At the RPBE level, BaPbTi2O6 (barium lead titanium oxide) (P4/mmm, tetragonal) (on the lattice of SrPbTi2O6) (remark: doubtful) shows a harmonic mean of the directional hole effective masses of 1.540 m₀.

At the PBE0@PBE level, AsGa3N4 (P3m1, trigonal) (on the lattice of InGa3N4) shows a calculated electronic band gap of 1.4 eV.